Calculated properties

Calculations on a Li dopant on a Zn site (site 2 of 4) in BeSe3Te2Zn4 (Imm2) (sublattice concentration 1/12) with HSE yield a theoretical largest energy gap near the Fermi level of 2.009 eV and a theoretical E_gap (HOMO-LUMO) of 0.000 eV. Calculations on neutral Hf on the Zr site (site 4 of 5) in HfN7NbZr5 (R3m) (periodic cell with 42 atoms) with GGA-PBEsol yield an electronic density of states near the Fermi level (within about 0.4 eV) of 0.331 states/eV per atom. With OFR2, we obtain for CaScSb (I4/mmm) an electronic density of states near the Fermi level (within about 0.2 eV) of 1.083 states/eV per atom. With r2SCAN+D3(BJ), we obtain for a two-dimensional crystal of Se4VZr (P2/m) (1-layer) a formation energy of -1.05 eV per atom. With r2SCAN+D3(BJ), we obtain for a P dopant on a Sb site (next to 4 Se and 2 Te) in Bi4Sb2Se4Te5 (P1) (sublattice concentration 1/4) a ΔE_sub of 0.87 eV. With RS-DDH, we obtain for a Ti dopant on a Ru site in F6RuTl (R-3) (sublattice concentration 1/4) a theoretical largest energy gap near the Fermi level of 1.818 eV, a theoretical E_gap (HOMO-LUMO) of 0.000 eV, a total spin moment ms of the cell of 8 μ_B and a maximum atom-resolved spin moment of 1.919 μ_B. Calculations on the neutral Zr vacancy (5-fold site) in C2TiZr2 (C2/m) (30-atom simulation cell, with respect to the elemental phases) with r2SCAN+SOC (remark: doubtful: it includes the strain energy of another functional's geometry) yield an E_f of 7.11 eV. Calculations on IrMgTaZn (F-43m) with GGA-PBEsol yield a longitudinal wave velocity of the polycrystalline aggregate of 4.572 km s⁻¹, a transverse elastic wave velocity in the polycrystal of 2.239 km s⁻¹ and a Debye temperature (elastic) of 301.3 K. With r2SCANh, we obtain for MgCdIn4O8 (R3m) a theoretical largest energy gap near the Fermi level of 1.963 eV and a theoretical E_gap (HOMO-LUMO) of 1.963 eV. With HSE, we obtain for the (10-10) surface of SrLa2 (P-3m1) (13.1 Å film) an electronic density of states near the Fermi level (within about 0.2 eV) of 1.274 states/eV per atom. With GGA-PBEsol, we obtain for Cd2Hg2SeTe3 (Pm) a formation energy of -0.28 eV per atom. Calculations on Cr2S4Te2Ti (Cm) with HISS yield a magnetic moment per atom of 0.55 μB per atom. Calculations on ordered Bi2S1.5Te1.5 (Cm) with PET-MAD-S 1.6+D3(BJ) (machine-learned potential) yield a cell volume per atom of 30.1 Å^3/atom. Calculations on a (001)-oriented film of CuIn2La (slab thickness of about 11 Å, indexed in the ordered cell, In atoms nearest the surface replaced with Ga) with v2-sregTM yield a theoretical bandgap of 0.00 eV. With B3PW91, we obtain for a Se dopant on a Te site (site 1 of 2) in InSbTe2 (R3m) (sublattice concentration 1/14) a theoretical largest energy gap near the Fermi level of 0.732 eV and a theoretical E_gap (HOMO-LUMO) of 0.732 eV. With MACE-MPA-0 (machine-learned potential), we obtain for NbSnY (P4/nmm) (remark: doubtful: the cell is unstable against strain in DFT) a bulk modulus of 81 GPa. Calculations on the CuNiSr2 (11-20) surface (R3m) (8.3 Å thick) with HISS yield an electronic density of states near the Fermi level (within about 0.2 eV) of 0.531 states/eV per atom. With HISS, we obtain for AsIn4PSb2 (P-4m2) a theoretical largest energy gap near the Fermi level of 0.605 eV and a theoretical E_gap (HOMO-LUMO) of 0.605 eV. With MACE-MPA-0 (machine-learned potential), we obtain for the ordered CdS0.4Se0.6 (100) surface (C2) (4.7 Å thick) a surface formation energy of 0.45 J m⁻². Calculations on the HLaO (110) surface (F-43m) (11.9 Å thick) with HSE yield a theoretical minimum direct energy gap of 4.409 eV. Calculations on the potassium tribromide (110) surface (P-1) (10.9 Å thick) with optB86b-vdW yield an ionisation energy of 6.57 eV. Calculations on neutral Cu on the In site in CuIn4Mg (I4/mcm) (24-atom simulation cell, with respect to the elemental phases) with SevenNet-0 (machine-learned potential) yield an E_f of 0.31 eV. With HSE, we obtain for Ti4Fe5Al (P4/mmm) an electronic density of states near the Fermi level (within about 0.4 eV) of 0.214 states/eV per atom. With rVV10, we obtain for TiAl2Br8 (C2/c) a maximum atom-resolved spin moment of 1.629 μ_B.